First-principles data

Formula, Symmetry, Theory, Result
Zr2Ge3, Pmmn, r²SCAN, theoretical density 7.17 g/cm^3; energy above the lowest-energy combination of other phases 28 meV atom⁻¹; E_coh 5.30 eV atom⁻¹; N(E_F) 0.30 per eV per atom
Ti5W7O20(PO4)8, P-1, r²SCAN+U, theoretical density 4.42 g/cm^3; energy above the lowest-energy combination of other phases 46 meV atom⁻¹